{"compound": "Hf3GeC2", "space_group": "P63/mmc", "method": "DFT (r2SCAN)", "5d-projected electron count per Hf site in the occupied bands": 2.9, "4s-projected electron count per Ge site in the occupied bands": 1.4, "EF-referenced center of mass of the occupied Ge 4s partial DOS [eV]": -8.90, "4p-projected electron count per Ge site in the occupied bands": 2.8, "EF-referenced center of mass of the occupied Ge 4p partial DOS [eV]": -3.07, "2p-projected electron count per C site in the occupied bands": 3.3}
{"compound": "Hf2RuGa2", "space_group": "P4/mbm", "method": "DFT (r2SCAN)", "5d-projected electron count per Hf site in the occupied bands": 3.0, "EF-referenced center of mass of the occupied Hf 5d partial DOS [eV]": -2.34, "4d-projected electron count per Ru site in the occupied bands": 7.3, "EF-referenced center of mass of the occupied Ru 4d partial DOS [eV]": -2.15, "4s-projected electron count per Ga site in the occupied bands": 1.0, "EF-referenced center of mass of the occupied Ga 4s partial DOS [eV]": -7.23}
{"compound": "PdAuO2", "space_group": "P6_3/mmc", "method": "DFT (r2SCAN)", "4d-projected electron count per Pd site in the occupied bands": 8.2, "EF-referenced center of mass of the occupied Pd 4d partial DOS [eV]": -3.76, "5d-projected electron count per Au site in the occupied bands": 9.4, "EF-referenced center of mass of the occupied Au 5d partial DOS [eV]": -3.47, "2p-projected electron count per O site in the occupied bands": 4.9, "EF-referenced center of mass of the occupied O 2p partial DOS [eV]": -5.39}
{"compound": "Ba3SrBi2S", "space_group": "Immm", "method": "r2SCAN+rVV10", "5p-projected electron count per Ba site in the occupied bands": 6.0, "band center ε_5p − E_VBM of occupied Ba states [eV]": -13.86, "6s-projected electron count per Bi site in the occupied bands": 1.9, "band center ε_6s − E_VBM of occupied Bi states [eV]": -9.45, "6p-projected electron count per Bi site in the occupied bands": 4.9, "band center ε_6p − E_VBM of occupied Bi states [eV]": -0.94}
{"compound": "potassium manganese trichloride (KMnCl3)", "space_group": "Pnma", "method": "r2SCAN+U", "3p-projected electron count per K site in the occupied bands": 6.0, "band center ε_3p − E_VBM of occupied K states [eV]": -11.58, "3d-projected electron count per Mn site in the occupied bands": 5.2, "band center ε_3d − E_VBM of occupied Mn states [eV]": -2.43, "3p-projected electron count per Cl site in the occupied bands": 5.7, "band center ε_3p − E_VBM of occupied Cl states [eV]": -1.70}
{"compound": "FeScF5", "space_group": "P21/c", "method": "r2SCAN+U", "3d-projected electron count per Fe site in the occupied bands": 6.1, "band center ε_3d − E_VBM of occupied Fe states [eV]": -3.23, "3d-projected electron count per Sc site in the occupied bands": 1.0, "band center ε_3d − E_VBM of occupied Sc states [eV]": -5.69, "2p-projected electron count per F site in the occupied bands": 5.6, "band center ε_2p − E_VBM of occupied F states [eV]": -4.98}
{"compound": "Cs2KGa9", "space_group": "I-4m2", "method": "DFT (r2SCAN)", "4p-projected electron count per Ga site in the occupied bands": 2.2, "band center ε_4p − E_VBM of occupied Ga states [eV]": -3.02}
{"compound": "Ni5SnTe2", "space_group": "I4/mmm", "method": "r2SCAN+rVV10", "3d-projected electron count per Ni site in the occupied bands": 8.9, "EF-referenced center of mass of the occupied Ni 3d partial DOS [eV]": -2.12, "5s-projected electron count per Sn site in the occupied bands": 1.4, "EF-referenced center of mass of the occupied Sn 5s partial DOS [eV]": -8.98, "5p-projected electron count per Sn site in the occupied bands": 3.1, "EF-referenced center of mass of the occupied Sn 5p partial DOS [eV]": -4.71}
{"compound": "BaYScO4", "space_group": "Pnma", "method": "DFT (r2SCAN)", "2p-projected electron count per O site in the occupied bands": 5.1, "band center ε_2p − E_VBM of occupied O states [eV]": -1.64}
{"compound": "U2Mo", "space_group": "Fmmm", "method": "DFT (r2SCAN)", "6d-projected electron count per U site in the occupied bands": 2.8, "EF-referenced center of mass of the occupied U 6d partial DOS [eV]": -2.38, "5f-projected electron count per U site in the occupied bands": 3.0, "EF-referenced center of mass of the occupied U 5f partial DOS [eV]": -1.04, "4d-projected electron count per Mo site in the occupied bands": 5.0, "EF-referenced center of mass of the occupied Mo 4d partial DOS [eV]": -1.90}
{"compound": "CrW3(PO4)6", "space_group": "P1", "method": "r2SCAN+U", "2p-projected electron count per O site in the occupied bands": 5.0, "band center ε_2p − E_VBM of occupied O states [eV]": -4.78}
{"compound": "La2Zn5Ge3", "space_group": "Ibam", "method": "DFT (r2SCAN)", "4s-projected electron count per Ge site in the occupied bands": 1.5, "EF-referenced center of mass of the occupied Ge 4s partial DOS [eV]": -9.11, "4p-projected electron count per Ge site in the occupied bands": 3.5, "EF-referenced center of mass of the occupied Ge 4p partial DOS [eV]": -3.32}